DFT results

HfMo2Mn (C2) / r2SCAN / maximum on-site magnetic moment 3.54 Bohr magnetons / μ$_{0M}$ 0.00 T / spin polarization ratio at the Fermi energy (absolute value) 0.00 % / E(lowest non-FM order) − E(FM) -208 meV per magnetic atom
tetragonal Sr$_{3}$CaRu$_{2}$H$_{12}$ (P-4m2, No. 115) / r2SCAN / net magnetization 0.00 μB per atom
BiFeO3 (P63cm) / r2SCAN+rVV10 / net magnetization per magnetic atom after relaxation of the spin directions 0.00 Bohr magnetons
(1 0 0) cubic Mo(N$_{3}$)$_{3}$ surface (Pm-3m, No. 221) / PBEsol / γ$_{surf}$ 0.04 J/m2
monoclinic PtSnS$_{2}$ (Pc, No. 7) / r2SCAN+rVV10 / volume 21.1 Å3/atom
tetragonal Fe$_{5}$B$_{2}$P (I4/mcm, No. 140) / r2SCAN / bulk modulus K 205 GPa
orthorhombic W$_{3}$C$_{2}$ (Pnma, No. 62) / r2SCAN / density 16.84 g/cc / formation energy ΔE$_{cp}$ relative to the most competing phases 265 meV/atom / E$_{coh}$ 7.70 eV atom⁻¹ / density of states at the Fermi level 0.38 per eV per atom
Fe9(OH)27·5H2O (P1) / r2SCAN+U+rVV10 / bulk modulus K 65 GPa
Ni2Mo3O8 (P63mc) / r2SCAN / shear modulus G 54 GPa / Young's modulus E 148 GPa
orthorhombic Cs$_{2}$AgBi (Cmcm, No. 63) / r2SCAN+rVV10 / shear modulus G 5 GPa / Young's modulus E 13 GPa
orthorhombic MgBeTe$_{2}$ (Pna2$_{1}$, No. 33) / r2SCAN+rVV10 / bulk modulus K 48 GPa
Ni3SiO5 (R-3m) / r2SCAN+U / volume 9.4 Å3/atom
orthorhombic BaCo$_{2}$SnN$_{2}$ (Cmmm, No. 65) / r2SCAN / ΔH$_{f}$ -0.06 eV atom⁻¹
triclinic Yb$_{2}$CuGe$_{4}$O$_{12}$ (P-1, No. 2) / r2SCAN+U (remark: the magnetic order is undecided) / net magnetization 0.16 μB per atom
La2O3 (Pbcn) / r2SCAN / net magnetization 0.00 μB per atom
orthorhombic calcium scandate (Pmmn, No. 59) / r2SCAN / density 3.42 g/cc / formation energy ΔE$_{cp}$ relative to the most competing phases 70 meV/atom / E$_{coh}$ 6.69 eV atom⁻¹ [measured: CaSc2O4 (Pnma): density 3.89 g/cm³]
triclinic CrNbRuSe$_{6}$ (P-1, No. 2) / r2SCAN+rVV10 / density 6.25 g/cc / formation energy ΔE$_{cp}$ relative to the most competing phases 60 meV/atom / E$_{coh}$ 4.41 eV atom⁻¹ / density of states at the Fermi level 0.25 per eV per atom
Ca2CuSe3 (C2/m) / r2SCAN / calculated minimum vertical gap between the valence and conduction bands 1.04 eV
(3 1 0) cubic UOs$_{3}$B surface (Pm-3m, No. 221) / PBEsol / work function φ 4.48 eV
Co3AuO6 (P2/m) / HSE06 / net magnetization 0.00 μB per atom
hexagonal AuScTe$_{3}$ (P6$_{3}$/mmc, No. 194) / r2SCAN+rVV10 / ΔH$_{f}$ -0.46 eV atom⁻¹
hexagonal TiNbSn$_{2}$ (P6/mmm, No. 191) / r2SCAN / volume 23.1 Å3/atom
MnFeNi2B2 (P-42m) / PBEsol / calculated band gap 0.00 eV
monoclinic Cr$_{2}$VO$_{5}$ (C2/c, No. 15) / r2SCAN+U / density 4.97 g/cc / formation energy ΔE$_{cp}$ relative to the most competing phases 29 meV/atom
tetragonal TiPd$_{5}$Se (P4/mmm, No. 123), double counting: fixed, bands: r2scan, kelvin: 600 / r2SCAN+DMFT at 600 K with a fixed double counting / magnetic-ion character at the poorer band edge in DMFT, set to 0 if gapless or if a wide band determines the gap 0.00 %
cubic VMo$_{2}$Cr (F-43m, No. 216) / r2SCAN / volume 14.2 Å3/atom
cubic Ti$_{3}$Mn$_{2}$CuO (Fd-3m, No. 227), pair: Cu Mn / a learned potential / lowest two-atom swap energy from a machine-learned potential (MLIP-relaxed cells, no DFT relaxation) -1.32 eV / MLIP energy of the most stable alternative ordering relative to the crystal (smallest cells, or any cell if clearly below the crystal, relaxed with the MLIP but not DFT) -87 meV/atom
Sc2GaN3 (P-3m1) / r2SCAN / ΔH$_{f}$ -1.49 eV atom⁻¹
(0 4 1) monoclinic Be$_{4}$Ga$_{2}$Ge$_{3}$SiN$_{10}$ surface (C2, No. 5) / r2SCAN (remark: may be polar) / γ$_{surf}$ 2.54 J/m2
TiWF6 (P-1) / r2SCAN+U / volume 13.9 Å3/atom
Li26MgBi9 (P63/mcm) / r2SCAN+rVV10 / volume 21.0 Å3/atom
GeIrO3 (P-1) / r2SCAN (remark: the magnetic order is undecided) / maximum on-site magnetic moment 0.07 Bohr magnetons / μ$_{0M}$ 0.00 T / spin polarization ratio at the Fermi energy (absolute value) 2 % / E(lowest non-FM order) − E(FM) 0.0 meV per magnetic atom